Simulation summary

| crystal | symmetry | system | method | remark | result |
|---|---|---|---|---|---|
| ZrSi2 | Cmcm | K dissolved, element-rich limits at μ_i = μ_i(pure element) or where a vacancy formation energy reaches zero, other compounds neglected | r2SCAN meta-GGA | this method missed its lab check | Q (V_Si mechanism, equilibrium, Zr-rich, from the most stable site) 0.87 eV; equilibrium activation energy for diffusion by the Si vacancy mechanism, relative to its most stable site (Si-rich limit) 2.67 eV |
| NbSi2 | P6_222 | Ga dissolved, element-rich limits at μ_i = μ_i(pure element) or where a vacancy formation energy reaches zero, other compounds neglected | optB86b-vdW on r2SCAN geometries | the same calculation in r2SCAN missed its lab check | Q (V_Si mechanism, equilibrium, Nb-rich, from the most stable site) 2.33 eV; equilibrium activation energy for diffusion by the Si vacancy mechanism, relative to its most stable site (Si-rich limit) 3.13 eV |
| TiSi | Pnma | Li dissolved, element-rich limits at μ_i = μ_i(pure element) or where a vacancy formation energy reaches zero, other compounds neglected | optB86b-vdW on r2SCAN geometries | the same calculation in r2SCAN missed its lab check | Q (V_Si mechanism, equilibrium, Ti-rich, from the most stable site) 3.59 eV; equilibrium activation energy for diffusion by the Si vacancy mechanism, relative to its most stable site (Si-rich limit) 6.81 eV |
| NiSi | Pnma | Ir dissolved, element-rich limits at μ_i = μ_i(pure element) or where a vacancy formation energy reaches zero, other compounds neglected | optB86b-vdW on r2SCAN geometries | the same calculation in r2SCAN missed its lab check; this route is in doubt | Q (V_Si mechanism, equilibrium, Ni-rich, from the most stable site) 2.80 eV; equilibrium activation energy for diffusion by the Si vacancy mechanism, relative to its most stable site (Si-rich limit) 5.74 eV |
| RhSi | Pnma | Au dissolved, element-rich limits at μ_i = μ_i(pure element) or where a vacancy formation energy reaches zero, other compounds neglected | r2SCAN meta-GGA | this method missed its lab check | Q (V_Si mechanism, equilibrium, Rh-rich, from the most stable site) 1.62 eV; equilibrium activation energy for diffusion by the Si vacancy mechanism, relative to its most stable site (Si-rich limit) 6.59 eV |
| IrSi | Pnma | Mg dissolved, element-rich limits at μ_i = μ_i(pure element) or where a vacancy formation energy reaches zero, other compounds neglected | r2SCAN meta-GGA | this method missed its lab check; this route is in doubt | Q (V_Si mechanism, equilibrium, Ir-rich, from the most stable site) 3.02 eV; equilibrium activation energy for diffusion by the Si vacancy mechanism, relative to its most stable site (Si-rich limit) 6.79 eV |